Simulation summary

* TlMgNpBr6 [#163]: r²SCAN+U net moment 0.44 μB per atom
* La4Ti5O2S12 [#38]: r2SCAN net moment 0.09 μB per atom
* KAg2PuCl6 [R-3]: r²SCAN+rVV10 net moment 0.50 μB per atom
* Fe3RhPt6 [P21/m]: r2SCAN net moment 1.35 μB per atom
* ScTi3Pd6 [P21/m]: r2SCAN net moment 0.00 μB per atom
* Cu3Mo2O8(OH)2 [#2]: r2SCAN net moment 0.00 μB per atom
* UBr2F2 [#12]: r²SCAN+rVV10 net moment 0.40 μB per atom
* Rb2MgNp3O12 [#12]: r²SCAN+U net moment 0.06 μB per atom
* Mg5Zr3 [#65]: r2SCAN net moment 0.00 μB per atom
* Sc4RhBi [#11]: r2SCAN net moment 0.30 μB per atom
* Np2Se [#164]: r2SCAN net moment 0.00 μB per atom
* Zr6CrIn2 [P-62m]: r2SCAN net moment 0.00 μB per atom